First-principles data

formula, symmetry, system, method, result
orthorhombic ordered In0.25Ga0.5Al0.25Sb, "Pmm2, orthorhombic", (001) in-plane biaxial strain of -2.4%, r2SCAN, longest distance from Ga to its first shell of neighbours 2.651 Å; strain normal to the (001) plane 2.197 %
orthorhombic ordered In0.5Ga0.5Se0.5Te0.5, "Fmmm, orthorhombic", +3.6% uniaxial strain parallel to [100], PBE, longest distance from Ga to its first shell of neighbours 2.698 Å; mean transverse strain -0.823 %
monoclinic gallium niobium selenide (GaNbSe4), "P2/m, monoclinic", (100) in-plane biaxial strain of +1.6%, PBE+D3(BJ), longest distance from Ga to its first shell of neighbours 2.774 Å; strain normal to the (100) plane -1.784 %
orthorhombic ordered In0.5Ga0.5Se0.25Te0.75, "Fmm2, orthorhombic", (001) in-plane biaxial strain of +2.4%, PBE, longest distance from Ga to its first shell of neighbours 2.699 Å